* the reaction Rh(CH2CHCH2)3* + O* → Rh(CH2CHCH2)2* + CH2CHCH2O* on Rh(111): RPBE//rev-vdW-DF2 (remark: a lower path, on which other bonds change too, may exist; the barrier may be far too high, as the path may not begin at the reactant's lowest pose; only an estimate, as no saddle converged; the top lies below the separated reactants or products) activation barrier from the separately adsorbed reactants -0.09 eV